First-principles data

1. Ti₂TaW₃ (Cmmm): EAM (force field) arithmetic mean of the Voigt and Reuss shear moduli 99.93 GPa, VRH Young's modulus 261.1 GPa, VRH Poisson's ratio 0.306, polycrystalline P-wave velocity 5.101 km s⁻¹, transverse sound velocity v_t of the polycrystalline aggregate 2.696 km s⁻¹, Debye temperature (elastic) 351.2 K
2. ZrMoTi₂Si₄ (Pm): PET-OMAD-S (machine-learned potential) arithmetic mean of the Voigt and Reuss shear moduli 106.3 GPa, VRH Young's modulus 260.3 GPa, VRH Poisson's ratio 0.224, polycrystalline P-wave velocity 7.394 km s⁻¹, transverse sound velocity v_t of the polycrystalline aggregate 4.410 km s⁻¹, Debye temperature (elastic) 589.2 K
3. Hf₂TiRu₃Fe₃Ge₃ (Imm2): PBEsol arithmetic mean of the Voigt and Reuss shear moduli 106.7 GPa, VRH Young's modulus 277.0 GPa, maximum phonon frequency at Γ (simulation cell) 285.0 cm-1, mixing energy relative to TiRuFeGe and HfRuFeGe in the F4̄3m structure 5.936 meV/atom, VRH Poisson's ratio 0.298, polycrystalline P-wave velocity 5.759 km s⁻¹
4. CdZn₂SSe₂ (Cm): PET-MAD-S 1.6 (machine-learned potential) arithmetic mean of the Voigt and Reuss shear moduli 24.81 GPa, VRH Young's modulus 65.41 GPa, VRH Poisson's ratio 0.318, polycrystalline P-wave velocity 4.265 km s⁻¹, transverse sound velocity v_t of the polycrystalline aggregate 2.202 km s⁻¹, Debye temperature (elastic) 256.5 K
5. CaMg₅As₄ (P3̄m1): PET-MAD-S 1.6 (machine-learned potential) arithmetic mean of the Voigt and Reuss shear moduli 31.85 GPa, VRH Young's modulus 79.93 GPa, elastic tensor component C11 107.3 GPa, elastic tensor component C12 41.62 GPa, elastic tensor component C13 24.93 GPa, elastic tensor component C33 94.75 GPa
6. In5GaN6 (C222): PBEsol arithmetic mean of the Voigt and Reuss shear moduli 58.53 GPa, VRH Young's modulus 154.5 GPa, VRH Poisson's ratio 0.320, Vickers hardness (empirical model) 8.839 GPa, polycrystalline P-wave velocity 5.681 km s⁻¹, transverse sound velocity v_t of the polycrystalline aggregate 2.926 km s⁻¹
7. ordered Si₀.₅Ge₀.₅O₂ (C222₁): r2SCAN arithmetic mean of the Voigt and Reuss shear moduli 30.49 GPa, VRH Young's modulus 56.89 GPa, maximum phonon frequency at Γ (simulation cell) 1118 cm-1, mixing energy relative to SiO₂ and GeO₂ in the P41212 structure 13.19 meV/atom, VRH Poisson's ratio -0.067, polycrystalline P-wave velocity 4.247 km s⁻¹
8. CsCd2BO3BrCl (R3): MACE-MPA-0 (machine-learned potential) arithmetic mean of the Voigt and Reuss shear moduli 4.03 GPa, VRH Young's modulus 11.31 GPa, elastic tensor component C11 45.69 GPa, elastic tensor component C12 18.65 GPa, elastic tensor component C13 13.86 GPa, elastic tensor component C33 16.70 GPa
9. Sr₂Ir₃Cu (R3̄m): PET-OMat-S (machine-learned potential) arithmetic mean of the Voigt and Reuss shear moduli 53.56 GPa, VRH Young's modulus 139.7 GPa, elastic tensor component C11 217.2 GPa, elastic tensor component C12 106.9 GPa, elastic tensor component C13 61.23 GPa, elastic tensor component C33 187.1 GPa
10. GaAlNP (R3m): LDA arithmetic mean of the Voigt and Reuss shear moduli 54.27 GPa, VRH Young's modulus 140.3 GPa, elastic tensor component C11 176.7 GPa, elastic tensor component C12 74.43 GPa, elastic tensor component C13 63.92 GPa, elastic tensor component C33 267.0 GPa
11. LaNiSiN (P4/nmm): SevenNet-l3i5 (machine-learned potential) arithmetic mean of the Voigt and Reuss shear moduli 41.57 GPa, VRH Young's modulus 113.3 GPa, elastic tensor component C11 171.4 GPa, elastic tensor component C12 96.35 GPa, elastic tensor component C13 119.2 GPa, elastic tensor component C33 264.5 GPa
12. ordered HgSe₀.₆Te₀.₄ (Imm2): PBEsol arithmetic mean of the Voigt and Reuss shear moduli 13.98 GPa, VRH Young's modulus 38.14 GPa, VRH Poisson's ratio 0.364, polycrystalline P-wave velocity 2.855 km s⁻¹, transverse sound velocity v_t of the polycrystalline aggregate 1.321 km s⁻¹, Debye temperature (elastic) 141.1 K
13. Y₃Zn₂ (Cmmm): PET-OMAD-S (machine-learned potential) arithmetic mean of the Voigt and Reuss shear moduli 20.66 GPa, VRH Young's modulus 54.26 GPa, VRH Poisson's ratio 0.314, polycrystalline P-wave velocity 3.748 km s⁻¹, transverse sound velocity v_t of the polycrystalline aggregate 1.953 km s⁻¹, Debye temperature (elastic) 224.4 K
14. Zn4SSeTe2 (Cm): Stillinger-Weber (force field) arithmetic mean of the Voigt and Reuss shear moduli 34.56 GPa, VRH Young's modulus 91.48 GPa, VRH Poisson's ratio 0.324, polycrystalline P-wave velocity 5.036 km s⁻¹, transverse sound velocity v_t of the polycrystalline aggregate 2.572 km s⁻¹, Debye temperature (elastic) 293.6 K
15. In₅PAs₃Sb (Imm2): PBEsol arithmetic mean of the Voigt and Reuss shear moduli 25.27 GPa, VRH Young's modulus 65.61 GPa, VRH Poisson's ratio 0.298, Vickers hardness (empirical model) 3.815 GPa, polycrystalline P-wave velocity 4.006 km s⁻¹, transverse sound velocity v_t of the polycrystalline aggregate 2.147 km s⁻¹
16. ordered Ta₀.₂₅Nb₀.₇₅Ga (Cm): PET-MAD-S 1.6 (machine-learned potential) arithmetic mean of the Voigt and Reuss shear moduli 72.19 GPa, VRH Young's modulus 187.1 GPa, maximum phonon frequency at Γ (simulation cell) 293.2 cm-1, mixing energy relative to NbGa and TaGa in the Cmcm structure 0.438 meV/atom, VRH Poisson's ratio 0.296, polycrystalline P-wave velocity 5.174 km s⁻¹
17. BaZrN₂ (I4̄2d): PET-OMat-S (machine-learned potential) arithmetic mean of the Voigt and Reuss shear moduli 32.03 GPa, VRH Young's modulus 84.70 GPa, structural energy difference relative to the P4/nmm form 77.31 meV/atom, VRH Poisson's ratio 0.322, polycrystalline P-wave velocity 4.802 km s⁻¹, transverse sound velocity v_t of the polycrystalline aggregate 2.459 km s⁻¹
18. ordered Mo₀.₅W₀.₅Au₄ (Cmmm): EAM (force field) arithmetic mean of the Voigt and Reuss shear moduli 28.65 GPa, VRH Young's modulus 81.04 GPa, VRH Poisson's ratio 0.414, polycrystalline P-wave velocity 3.302 km s⁻¹, transverse sound velocity v_t of the polycrystalline aggregate 1.264 km s⁻¹, Debye temperature (elastic) 165.4 K
19. BaCu₂Si (P6₃/mmc): PET-MAD-S 1.6 (machine-learned potential) arithmetic mean of the Voigt and Reuss shear moduli 30.49 GPa, VRH Young's modulus 79.53 GPa, elastic tensor component C11 156.1 GPa, elastic tensor component C12 47.20 GPa, elastic tensor component C13 33.27 GPa, elastic tensor component C33 93.13 GPa
20. Mg3Zr (P4/mmm): PET-OMAD-S (machine-learned potential) arithmetic mean of the Voigt and Reuss shear moduli 31.63 GPa, VRH Young's modulus 77.65 GPa, elastic tensor component C11 80.30 GPa, elastic tensor component C12 37.88 GPa, elastic tensor component C13 34.77 GPa, elastic tensor component C33 58.44 GPa
21. CuSiSO₂ (Pmc2₁): HSE06+D3(BJ) (remark: doubtful) arithmetic mean of the Voigt and Reuss shear moduli 24.91 GPa, VRH Young's modulus 62.95 GPa, maximum phonon frequency at Γ (simulation cell) 1031 cm-1, VRH Poisson's ratio 0.264
22. TaAg2Al3 (P4mm): MACE-MPA-0 (machine-learned potential) (remark: doubtful: the cell is unstable against strain in DFT) arithmetic mean of the Voigt and Reuss shear moduli 26.86 GPa, VRH Young's modulus 74.53 GPa, elastic tensor component C11 183.3 GPa, elastic tensor component C12 73.38 GPa, elastic tensor component C13 85.07 GPa, elastic tensor component C33 144.1 GPa
23. RbBaF3 (R3c): PET-MAD-S 1.6 (machine-learned potential) arithmetic mean of the Voigt and Reuss shear moduli 10.67 GPa, VRH Young's modulus 28.63 GPa, elastic tensor component C11 56.18 GPa, elastic tensor component C12 33.09 GPa, elastic tensor component C13 23.72 GPa, elastic tensor component C33 27.18 GPa
24. InGaBAlAs₄ (Pm): PET-OMAD-S (machine-learned potential) arithmetic mean of the Voigt and Reuss shear moduli 36.26 GPa, VRH Young's modulus 92.74 GPa, VRH Poisson's ratio 0.279, Vickers hardness (empirical model) 5.475 GPa, polycrystalline P-wave velocity 4.853 km s⁻¹, transverse sound velocity v_t of the polycrystalline aggregate 2.688 km s⁻¹
25. CdPbBi₂ (I4̄2d): PET-OMAD-S (machine-learned potential) arithmetic mean of the Voigt and Reuss shear moduli 8.36 GPa, VRH Young's modulus 23.19 GPa, elastic tensor component C11 39.13 GPa, elastic tensor component C12 30.93 GPa, elastic tensor component C13 31.45 GPa, elastic tensor component C33 42.74 GPa
26. Cs₂ZnO₂ (Ibam): SevenNet-0 (machine-learned potential) arithmetic mean of the Voigt and Reuss shear moduli 6.97 GPa, VRH Young's modulus 18.93 GPa, VRH Poisson's ratio 0.358, polycrystalline P-wave velocity 2.481 km s⁻¹, transverse sound velocity v_t of the polycrystalline aggregate 1.167 km s⁻¹, Debye temperature (elastic) 136.4 K
27. Mg4Sn3GeP8 (P1): PET-OMAD-S (machine-learned potential) arithmetic mean of the Voigt and Reuss shear moduli 25.25 GPa, VRH Young's modulus 66.29 GPa, VRH Poisson's ratio 0.313, polycrystalline P-wave velocity 5.276 km s⁻¹, transverse sound velocity v_t of the polycrystalline aggregate 2.754 km s⁻¹, Debye temperature (elastic) 317.5 K
28. Sr₂HgGe (Fm3̄m): r2SCAN arithmetic mean of the Voigt and Reuss shear moduli 27.06 GPa, VRH Young's modulus 65.44 GPa, elastic tensor component C11 77.22 GPa, elastic tensor component C12 17.65 GPa, elastic tensor component C44 25.38 GPa
29. In4P3Sb (P-43m): PET-OMat-S+D3(BJ) (machine-learned potential) arithmetic mean of the Voigt and Reuss shear moduli 26.80 GPa, VRH Young's modulus 69.29 GPa, elastic tensor component C11 78.65 GPa, elastic tensor component C12 44.23 GPa, elastic tensor component C44 36.06 GPa, VRH Poisson's ratio 0.293
30. HfZr₄Zn₃ (P4/mmm): PET-OMat-S (machine-learned potential) arithmetic mean of the Voigt and Reuss shear moduli 40.10 GPa, VRH Young's modulus 106.3 GPa, elastic tensor component C11 140.0 GPa, elastic tensor component C12 73.77 GPa, elastic tensor component C13 92.44 GPa, elastic tensor component C33 119.5 GPa
31. In₃Ga₂AlAs₆ (P3m1): PBEsol arithmetic mean of the Voigt and Reuss shear moduli 30.76 GPa, VRH Young's modulus 78.99 GPa, elastic tensor component C11 103.7 GPa, elastic tensor component C12 42.93 GPa, elastic tensor component C13 32.04 GPa, elastic tensor component C33 127.7 GPa
32. AlIn₃O₄F₄ (P3m1): PBEsol arithmetic mean of the Voigt and Reuss shear moduli 34.51 GPa, VRH Young's modulus 94.31 GPa, maximum phonon frequency at Γ (simulation cell) 672.6 cm-1, VRH Poisson's ratio 0.367, polycrystalline P-wave velocity 5.756 km s⁻¹, transverse sound velocity v_t of the polycrystalline aggregate 2.642 km s⁻¹